Simulation summary

With GGA-PBE, we obtain for B<sub>4</sub>Fe<sub>2</sub>Mo (Immm, orthorhombic) (ε<sub>biax</sub> = +2.25% in the (100) plane) a longest Fe–neighbour distance in the first coordination sphere of 2.194 Å and a strain component in the direction normal to (100) of -1.502 %.

Calculations on zirconium diselenide (Fm-3m, cubic) with r2SCAN+rVV10 (remark: doubtful) yield an electronic DOS in a window of about ±0.2 eV centered on the Fermi energy of 0.290 states/eV per atom.

Calculations on CErRh<sub>3</sub> (Pm-3m, cubic) with GGA-PBEsol yield an electronic DOS in a window of about ±0.2 eV centered on the Fermi energy of 1.096 states/eV per atom, a spin polarization around the Fermi energy of -65.12 % and a max. atomic spin moment m<sub>s</sub> of 2.701 μB.

Calculations on an ultrathin sheet of S<sub>8</sub>Sn<sub>3</sub>Zr (in-plane ε<sub>xx</sub> = ε<sub>yy</sub> = +2.4%) with GGA-PBEsol yield a reciprocal of the direction-averaged inverse hole effective mass of 0.383 m₀, a strain energy of 11.16 meV per atom and a mean in-plane 2D stress (positive = tensile) of 1.865 N/m.

Calculations on BaClGe<sub>2</sub>Hf (Cc, monoclinic) (-1.2% strain applied along the [100] axis) with GGA-PBEsol yield an electronic DOS in a window of about ±0.2 eV centered on the Fermi energy of 0.433 states/eV per atom, a strain energy of 0.834 meV per atom and a stress along the uniaxial loading direction (positive for tension) of -0.636 GPa.

Calculations on HfNi<sub>2</sub>Si<sub>4</sub>Zr (Pm, monoclinic) (ε<sub>biax</sub> = -1.5% in the (001) plane) with LDA yield an electronic DOS in a window of about ±0.2 eV centered on the Fermi energy of 0.254 states/eV per atom, a strain energy of 5.230 meV per atom and a mean in-plane stress (negative in compression) of -4.223 GPa.

Calculations on wurtzite MgTe (P63mc) with GGA-PBE yield a formation energy of -0.9 eV atom⁻¹. Experimentally, it has a formation enthalpy of -208 kJ/mol (wurtzite (B4), 298 K).

With HSE06@PBE, we obtain for Ge<sub>3</sub>Hf<sub>3</sub>N<sub>8</sub> (P-6, hexagonal) (ε<sub>biax</sub> = -2% in the (0001) plane) a calculated band gap of 2.8 eV.

Calculations on CdSe<sub>2</sub>Zn (R3m, rhombohedral) (ε<sub>biax</sub> = +1% in the (0001) plane) with GGA-PBEsol yield a strain component in the direction normal to (0001) of -0.739 %.

Calculations on N<sub>5</sub>Ti<sub>2</sub>VZr<sub>2</sub> (R-3m, rhombohedral) (ε<sub>biax</sub> = +0.8% in the (0001) plane) with r2SCAN+rVV10 yield a calculated band gap of 0.0 eV.

Calculations on Al<sub>4</sub>AsP<sub>3</sub> (R3m, rhombohedral) with GFN1-xTB (tight binding) yield a V/N of 21 Å³ per atom.

With GGA-PBEsol, we obtain for Si<sub>4</sub>Ta<sub>3</sub>Zr (Pmmm, orthorhombic) a formation energy of -0.4 eV atom⁻¹.

Calculations on GePbCSn (P-4m2) (-2.4% biaxial strain in the (001) plane) with PBE+D3(BJ) (remark: doubtful) yield an electronic DOS in a window of about ±0.2 eV centered on the Fermi energy of 0.231 states/eV per atom and a strain energy of 6.554 meV per atom.

With GGA-PBEsol, we obtain for Ag<sub>3</sub>Ba<sub>2</sub>O<sub>6</sub>Y (P4/mmm, tetragonal) a calculated density of 6.470 g/cm³, a ⟨d<sub>NN</sub>⟩ of 2.206 Å, an a-axis lattice constant of 4.039 Å, a c of 12.32 Å and a mean distance d<sub>avg</sub> of the 8 nearest atoms from the Y site of 2.452 Å.

With rev-vdW-DF2, we obtain for CdO<sub>4</sub>Sn<sub>3</sub> (P4mm, tetragonal) a V/N of 18 Å³ per atom.

Calculations on an ultrathin sheet of PbSe<sub>2</sub>SnTe with r²SCAN (remark: doubtful) yield an E<sub>vac</sub> − E<sub>F</sub> of 5.4 eV.